Simulation summary

We ran r2SCAN-D4//ωB97X-D3(BJ) on the gas-phase dissociation Ni(CO)2(SMe2) → Ni(CO)2 + Me2S (remark: not checked against measurements) and found that its bond strength (BDE, 0 K) is 1.36 eV.
When the reaction cyclo[C(CH2CH3)(SiCl2)CHCHCHCH]* → (EtCp)* + SiCl2* on Si-terminated NiSi2(111) is calculated with rev-vdW-DF2 (remark: not checked against measurements), the reaction energy with each species adsorbed separately is 0.11 eV.
When TaCl5 adsorbed on Ge(100)-(2×1), with one H on each dimer atom (coverage 0.78 per nm², intact) is calculated with r2SCAN+rVV10, the sum of the net atomic Bader charges over the adsorbate is -0.17 e and the E_vac(after adsorption) − E_vac(before adsorption) is 0.42 eV.
When a metal with a share of the trapped electrons at an O vacancy holding one H (charge -1; with two electrons trapped on metals) in amorphous In-Ga-Zn oxide (In:Ga:Zn = 2:1:1) is calculated with HSE06 on r2SCAN geometries (remark: such values missed their lab check, which had only other elements; a learned potential made the glass; most sites may ionize in a larger cell; some sites aren't minima in HSE06; some sites include a lasting rearrangement of the glass; most sites are probably less stable than at charge +1), the 17-site mean of the magnitude of C_Q = eQV_zz/h for In-115 where the atom in question is In is 310 MHz, the smallest absolute ¹¹⁵In quadrupole coupling constant C_Q among 17 sites where the atom is In is 215 MHz, the ¹¹⁵In quadrupole coupling e²qQ/h (C_Q), largest magnitude among 17 sites occupied by In is 393 MHz, the 1σ width of the distribution of indium-115 quadrupolar coupling (C_Q) magnitudes over 17 In sites is 64 MHz, the unsigned ¹¹⁵In QCC (C_Q), avg. of the 4 sites with In–O CN of 3 is 295 MHz and the unsigned ¹¹⁵In QCC (C_Q), avg. of the 10 sites with In–O CN of 4 is 313 MHz.
When an unsupported (111) film with a thickness of 1.09 nm, made of RuSi [Pm-3m, cubic] (13 atomic layers, both faces Si-terminated, 300 K, current along [1-21]) is calculated with PBEsol + non-self-consistent spin-orbit coupling on rescaled r2SCAN geometries (remark: not checked against measurements), the width-normalised Sharvin conductance G_Sh/W is 6.87 G₀/nm, the Sharvin conductance per unit cross section G_Sh/A is 0.487 ×10¹⁵ S/m², the per-area ballistic conductance ratio (G/A)/(G/A)_bulk is 1.12 and the conductivity relative to bulk at the same constant relaxation time is 0.818.
When P on Si's site next to a vacancy of O in alpha-quartz SiO2 [P3221] (charge 0, spin 1/2, about C1 symmetry, nucleus: O with 1 P at 1.60 Å and 1 Si at 1.63 Å, 3.13 Å from the atom with the most spin) is calculated with HSE06, the site-projected net spin of p character (PAW sphere) is 0.005 electrons.
We ran r2SCAN on a Ga atom (bonded to 5 O; 3.55 Å from the defect) at interstitial H (charge +1; as a hydroxyl; nearest metals Zn at 2.5 Å, In at 2.5 Å, Zn at 2.8 Å, In at 2.8 Å and Zn at 2.8 Å) in amorphous In-Ga-Zn oxide (In:Ga:Zn = 1:3:6) (remark: such values missed their lab check; a learned potential made the glass) and found that its ⁷¹Ga quadrupole coupling constant (C_Q) is 20.3 MHz and its asymmetry parameter of the nuclear quadrupole interaction is 0.20.
When V_O near the interface of orthorhombic Hf0.5Zr0.5O2 with its (100) face on amorphous SiO2 (1.8 Å into the amorphous SiO2 from interface 1, total charge +1, reaction: Si-H-Si → Si-Si + H on a nearby anion) is calculated with r2SCAN (remark: one path at one site in one model; not checked against measurements), the forward reaction barrier is 1.54 eV, the activation energy for the reverse reaction, E_a,r is 3.32 eV and the energy difference between final and initial states, E_f − E_i is -1.77 eV.